LDA predicts that polar orthorhombic (Pca21) ZrO2 with Zn on 6.25% of the cation sites and W on 6.25% of the cation sites (stress-free, one quasi-random Zr28Zn2W2O64 cell) (remark: not checked against measurements) has a mean optical permittivity of 5.65.
CCSD(T)//ωB97X-D3(BJ) predicts that the gas-phase dissociative ionization e⁻ + TiCp(OH)2 → TiCp(OH)⁺ + OH + 2 e⁻ (remark: not checked against measurements) has a thermochemical threshold energy at 0 K of 11.11 eV.
r2SCAN-D4/SMD//B3LYP-D4 predicts that the aqueous cleavage of the Ge-O bond of Ge(GeH3)3-OH (a cluster model of germanium) by HF2⁻ (associative pathway, 3 additional explicit waters, etchant concentration 1 mol/L) (remark: this method missed its lab check) has a Gibbs energy of the first intermediate relative to the separated reactants (adduct, 25 °C) of 39.2 kJ/mol and a Gibbs energy of the second intermediate relative to the separated reactants (adduct, 25 °C) of 25.4 kJ/mol.
RPBE gives cubic CdTe [F-43m] (one-dimensional strain normal to (100), laterally clamped) (remark: past the first instability in r2SCAN) a true tensile stress (at 45% tensile strain) of 8.76 GPa, a true tensile stress (at 48% tensile strain) of 8.76 GPa, a true tensile stress (at 51% tensile strain) of 8.70 GPa and a true tensile stress (at 54% tensile strain) of 8.58 GPa.
LAK on r2SCAN geometries predicts that an In atom (bonded to 5 O at 2.04 to 2.18 Å) in amorphous InZnO_x (In/Zn = 2/1) (quenched structure 4, no defects) (remark: such values missed their lab check, which had only other elements; a learned potential made the glass) has a quadrupole coupling C_Q of ¹¹⁵In of 279 MHz.
r2SCAN predicts that a periodically ordered alloy containing 1 Ge_In per 8 In lattice sites in InP [F-43m] (In7GeP8 (F-43m), uncharged cell, pure shear stress on (111) along [11-2], other stresses zero) has a distance between the In-P neighbours that the load stretches most (at 0% shear strain) of 2.573 Å, a distance between the In-P neighbours that the load stretches most (at 1.4% shear strain) of 2.574 Å, a distance between the In-P neighbours that the load stretches most (at 3.5% shear strain) of 2.575 Å, a distance between the In-P neighbours that the load stretches most (at 7% shear strain) of 2.574 Å, a distance between the In-P neighbours that the load stretches most (at 10.5% shear strain) of 2.567 Å and a distance between the In-P neighbours that the load stretches most (at 14% shear strain) of 2.565 Å.
PBEsol on HSE06 geometries gives a Zn-on-Ga substitution paired with a Zn-on-Ga substitution in GaN (charge -1, spin 1/2, about Cs symmetry, nucleus: Ga with 4 N at 1.92 to 1.95 Å, 3.7 Å from the atom with the most spin, mean of 2 alike) (remark: the isotropic part lacks core polarization) an isotropic ⁶⁹Ga hyperfine coupling a of -17.8 MHz and an axial ⁶⁹Ga hyperfine coupling b (A∥ = a + 2b) of 0.43 MHz.
r2SCAN+rVV10 predicts that a gain peak (mostly the symmetric C-H stretch of CH3 bonded to In) in the infrared difference spectrum (after less before, reacting groups only, field normal to the surface, 20 cm-1 line width) of the step O-SiMe3* + InMe3 → O-InMe2* + SiMe4 (earlier: SiMe3(NMe2) binds at O-H and loses NMe2 as HNMe2) on (101) surface of α-cristobalite SiO2 with 4.9 Q³ silanols/nm² (1.6 nm² supercell) (remark: not checked against measurements; the product may have lower forms) has an infrared intensity gained (per cell, as that of one line of the same height) of 3.6 km/mol.